Crystal & Case & Theory & Mean bond length from Si to hydroxide [Å] & Mean number of hydrogen bonds donated to the outer waters & Mean number of hydrogen bonds accepted from the outer waters \\
\hline
[Si(OH)$_4$] in water & singlet with a tetrahedral ligand arrangement & B3LYP-D4/C-PCM with 12 explicit outer waters & 1.636 & 4 & 4.3 \\